Calculated properties

| crystal | space group | functional | result |
|---|---|---|---|
| Si3Ge3N8 | Pm, monoclinic | PBE | average nearest-neighbor distance around Ge (CN = 4) 1.844 angstrom; average nearest-neighbor distance around Si (CN = 4) 1.760 angstrom |
| SiGeN2O | Cc, monoclinic | PBE | average nearest-neighbor distance around Ge (CN = 4) 1.827 angstrom; average nearest-neighbor distance around Si (CN = 4) 1.715 angstrom |
| GeSi7 | C2/m, monoclinic | r2SCAN | average nearest-neighbor distance around Ge (CN = 4) 2.391 angstrom |
| Sn5GeN8 | Pm, monoclinic | r2SCAN | average nearest-neighbor distance around Ge (CN = 4) 1.895 angstrom; average nearest-neighbor distance around Sn (CN = 4) 2.033 angstrom |
| Sn2Ge3CSi4 | Cm, monoclinic | r2SCAN | average nearest-neighbor distance around Ge (CN = 4) 2.371 angstrom; average nearest-neighbor distance around C (CN = 4) 2.147 angstrom |
| Zr3Si2GeN8 | C2, monoclinic | PBE | average nearest-neighbor distance around Ge (CN = 4) 1.945 angstrom; average nearest-neighbor distance around Si (CN = 4) 1.760 angstrom |
| SiGeO4 | C2221, orthorhombic | PBE | average nearest-neighbor distance around Ge (CN = 4) 1.754 angstrom |
| Li4SiGeO6 | Cm, monoclinic | PBEsol | average nearest-neighbor distance around Ge (CN = 4) 1.772 angstrom; average nearest-neighbor distance around Si (CN = 4) 1.653 angstrom |
| MgSnGe2O4 | Amm2, orthorhombic | rVV10 | average nearest-neighbor distance around Ge (CN = 4) 2.133 angstrom |
| Hf3Ge2SiN8 | C2/m, monoclinic | PBEsol | average nearest-neighbor distance around Ge (CN = 4) 2.027 angstrom; average nearest-neighbor distance around Hf (CN = 4) 2.077 angstrom |
| GeBiSbTe4 | P2, monoclinic | PBE | average nearest-neighbor distance around Ge (CN = 4) 2.920 angstrom |
| Si6Ge2CSn3 | Cm, monoclinic | r2SCAN | average nearest-neighbor distance around Ge (CN = 4) 2.418 angstrom; average nearest-neighbor distance around C (CN = 4) 2.214 angstrom |
| GaAlGeO5 | Pc, monoclinic | PBE | average nearest-neighbor distance around Ge (CN = 4) 1.772 angstrom |
| Si3C2Ge | P21, monoclinic | PBEsol | average nearest-neighbor distance around Ge (CN = 4) 2.325 angstrom |
| Mg2SiGeN4 | Pc, monoclinic | LDA | average nearest-neighbor distance around Ge (CN = 4) 1.852 angstrom; average nearest-neighbor distance around Si (CN = 4) 1.747 angstrom |
| SnGeSi4O12 | C2, monoclinic | PBE | average nearest-neighbor distance around Ge (CN = 4) 1.774 angstrom; average nearest-neighbor distance around Sn (CN = 4) 1.941 angstrom |